With DFT-r2SCAN, we obtain for orthorhombic As<sub>3</sub>Li<sub>4</sub>Mn<sub>2</sub> in Imm2 an E<sub>form</sub> of -0.68 eV/atom.